Calculated properties

Crystal	Symmetry	Theory	Result
GeC	No. 166	PET-OMat-S (machine-learned potential)	shear modulus (VRH average) 134.2 GPa; Hill-averaged Young's modulus 296.0 GPa; elastic constant C11 347.8 GPa; elastic constant C12 69.66 GPa; elastic constant C13 -21.45 GPa; elastic constant C33 371.6 GPa
ordered Ga0.75Al0.25Sb	No. 115	DFT-PBEsol	shear modulus (VRH average) 30.81 GPa; Hill-averaged Young's modulus 77.32 GPa; elastic constant C11 99.09 GPa; elastic constant C12 20.53 GPa; elastic constant C13 38.16 GPa